DFT results

## TaSi2 [P6222], Zn on Si's site
DFT (r2SCAN) results
net Bader charge of zinc: -0.10 e
atomic magnetic moment of zinc: 0.0 Bohr magnetons
relaxation volume: 2.5 Å3
shortest zinc-silicon distance: 2.54 Å
shortest zinc-tantalum distance: 2.66 Å

## excess Zn atom in non-crystalline TiN, relaxed from the largest voids, mean over sites
DFT (r2SCAN) results
remark: a learned potential made the glass
Bader charge of Zn at the saddle point of the lowest-barrier hop: 0.42 e
V$_{Bader}$(Zn) at the lowest-barrier saddle point: 13.0 Å3
magnetic moment of Zn at the saddle point of the jump with the lowest migration barrier: 0.0 Bohr magnetons
nearest-neighbor distance of Zn at the saddle point of the lowest-barrier hop: 2.04 Å

## bare amorphous InGaZnO4, surface Zn atom (bonded to 3 O, and to Xe of the adsorbate; 1.9 Å below the adsorbate-free surface's top heavy atom) beside reacted XeF2 (split into Xe (on Zn) and 2 × F (on Ga)), coverage 0.86 per nm²
r2SCAN on r2SCAN+rVV10 geometries results
remark: one small patch, and a learned potential made the glass; other products may be lower
ground-state Bader charge of Zn: 1.29 e
final-state partial charge on Zn from Bader analysis, including the charge of the core hole: 1.85 e

## fluorinated wurtzite ZnO(10-10), with 11.9 F per nm², surface Zn atom (bonded to 3 F and O, and to Cl of the adsorbate; 1.4 Å below the adsorbate-free surface's top heavy atom; Zn-F 1.94 to 2.03 Å, Zn-O 2.09 Å, Zn-adsorbate Cl 2.45 Å) beside reacted HfCl4 (split into Cl3Hf (on F, O and Zn) and Cl (on Zn)), coverage 0.75 per nm²
r2SCAN on r2SCAN+rVV10 geometries results
remark: the surface is metastable, as it has a lower form; other products may be lower
ground-state Bader charge of Zn: 1.44 e
final-state partial charge on Zn from Bader analysis, including the charge of the core hole: 2.04 e

## an extra Zn atom in organosilicate glass (SiCOH) with one methyl group to three Si, charge 0, mean over cells
DFT (r2SCAN) results
remark: the glass is a bond-switching model
Q$_{Bader}$(Zn) at the saddle point of the migration path: 0.11 e
saddle-point net spin moment for migration: 0 Bohr magnetons
NN distance of Zn (migration transition state, TS): 2.59 Å
strain energy of the glass at the transition state of migration: 0.24 eV

## GaAs [F-43m], Zn on Ga's site at the extrinsic stacking fault on (111), charge -1
r2SCAN (VASP) results
net atomic charge of Zn from Bader analysis, site nearest the fault plane: 0.6 e
distance from Zn on the site closest to the fault plane to its nearest As neighbor: 2.431 Å
distance of the Zn atom from its nominal position when occupying the site nearest the fault plane: 0.00 Å
Bader charge on Zn in the bulk-like region far from the fault: 0.5 e
minimum Zn–As distance far from the fault plane: 2.434 Å
Zn off-site displacement (far from the fault plane): 0.01 Å

## GaSb [No. 216], Zn_Ga at the (111) CTB, a rotation twin, charge -1
DFT (r2SCAN) results
net atomic charge of Zn from Bader analysis, site nearest the fault plane: 0.34 e
nearest-neighbour distance of Zn at the site closest to the fault plane: 2.619 Å
Bader charge on Zn in the bulk-like region far from the fault: 0.33 e
shortest bond length of Zn in the bulk-like region away from the fault: 2.616 Å

## one Zn atom on a free-standing trigonal-prismatic (1H) WSe$_{2}$ monolayer lacking one Se atom in the upper face and the Se atom directly beneath it, where it lands
r2SCAN+rVV10 results
Q$_{B}$(Zn): 0.17 e
Zn magnetic moment (Hirshfeld): 0.63 Bohr magnetons
total magnetic moment: 2 Bohr magnetons
distance of closest approach between Zn and W atoms: 2.80 Å

## excess Zn atom in non-crystalline Al$_{2}$O$_{3}$, charge +2, mean over cells
DFT (r2SCAN) results
remark: a learned potential made the glass
Q$_{Bader}$(Zn) at the saddle point of the migration path: 1.28 e
saddle-point net spin moment for migration: 0 Bohr magnetons
NN distance of Zn (migration transition state, TS): 1.87 Å
strain energy of the glass at the transition state of migration: 4.05 eV

## gaseous zinc dichloride (ZnCl2), Zn atom (bonded to 2 Cl), isolated molecule
r2SCAN on r2SCAN+rVV10 geometries results
ground-state Bader charge of Zn: 1.06 e
final-state partial charge on Zn from Bader analysis, including the charge of the core hole: 1.63 e

## extra Zn atom in organosilicate low-k glass (SiCOH) with one methyl group bonded to each Si, charge +2, mean over cells' lowest sites
DFT (r2SCAN) results
remark: the glass is a bond-switching model
Q$_{B}$(Zn): 1.41 e
total magnetic moment: 0 Bohr magnetons

## excess Zn atom in non-crystalline AlN, charge 0, mean over cells
DFT (r2SCAN) results
remark: a learned potential made the glass
Bader charge on the zinc (Zn) atom before migration: -0.11 e
net spin moment at the initial site of the migration path: 0 Bohr magnetons
shortest interatomic distance to Zn in the initial state of migration: 1.96 Å
lattice strain energy of the amorphous network before the migration jump: 2.98 eV

## Rh [Fm-3m], Zn on Rh's site at the top of the slip by 1/6[11-2] on (111)
DFT (r2SCAN) results
net atomic charge of Zn from Bader analysis, site nearest the fault plane: 0.50 e
nearest-neighbour distance of Zn at the site closest to the fault plane: 2.634 Å
Bader charge on Zn in the bulk-like region far from the fault: 0.52 e
shortest bond length of Zn in the bulk-like region away from the fault: 2.684 Å
relaxation volume at a bulk-like site far from the fault plane: -0.3 Å3

## TaC [No. 225], vacancy-assisted Zn migration, on C's site, paired with a vacancy of C
DFT (r2SCAN) results
net Bader charge of the Zn atom in the transition state: -0.32 e
m_Zn at the TS: 0.0 Bohr magnetons
transition-state relaxation volume: 13.9 Å3
shortest Zn–C separation in the transition-state geometry: 2.11 Å
shortest Zn–Ta separation in the transition-state geometry: 2.24 Å

## single Zn atom on unsupported graphene with a six-carbon hole (one ring) functionalized with H, one per rim atom on all 6 rim atoms, where it lands
r2SCAN+rVV10 results
Q$_{B}$(Zn): 0.06 e
Zn magnetic moment (Hirshfeld): 0.00 Bohr magnetons
total magnetic moment: 0 Bohr magnetons
distance of closest approach between Zn and H atoms: 3.06 Å
distance of closest approach between Zn and C atoms: 3.67 Å

## hydroxylated α-Al$_{2}$O$_{3}$(0001) slab carrying 15.3 bridging OH groups per square nanometer of surface, Zn atom (bonded to 2 Cl, and to 2 O of the surface) of intact adsorbed ZnCl2, coverage 0.73 per nm²
r2SCAN on r2SCAN+rVV10 geometries results
ground-state Bader charge of Zn: 1.22 e
final-state partial charge on Zn from Bader analysis, including the charge of the core hole: 1.79 e
extra electrons in the adsorbate's Bader volumes with the core hole relative to the ground state (overestimate of charge transfer): 0.18

## 1H-MoSe$_{2}$ monolayer, free-standing, with one top-side Se point vacancy and one Zn atom, where it lands from above
r2SCAN+rVV10 results
Q$_{B}$(Zn): 0.25 e
Zn magnetic moment (Hirshfeld): 0.17 Bohr magnetons
total magnetic moment: 2 Bohr magnetons
distance of closest approach between Zn and Mo atoms: 2.61 Å

## Zn/h-BN free-standing monolayer with a pentagon-heptagon grain boundary, tilt angle 21.8°, homoelemental N-N bonds (one Zn atom), where it lands from below
r2SCAN+rVV10 results
Q$_{B}$(Zn): 0.03 e
Zn magnetic moment (Hirshfeld): 0.00 Bohr magnetons
total magnetic moment: 0 Bohr magnetons
distance of closest approach between Zn and N atoms: 3.29 Å
distance of closest approach between Zn and B atoms: 3.64 Å